{"compound": "Si on Hf's site near the interface of monoclinic HfO2(001) on amorphous SiO2", "system": "3.9 Å into monoclinic HfO₂ from interface 1, site bonded to 7 O", "method": "HISS", "remark": "one site in one model; shallow levels aren't counted; includes a wider rearrangement of the stack", "most stable charge state for EF at the valence band maximum of monoclinic HfO₂ [e]": 2, "most stable charge state with the Fermi level at the conduction-band minimum of monoclinic HfO₂ [e]": -2}